Simulation summary

[DFT-PBEsol] ordered Ga0.5Al0.5Bi(11-20) in R3m, 11.2 Å film: electron affinity (EA) = 4.1 eV
[r2SCAN+rVV10+SOC] AgCu8Sn3 in C2, neutral Ag_Sn center (next to 12 Cu), 48-atom cell: density of states N(E) averaged over approximately EF ± 0.4 eV = 0.261 states/eV per atom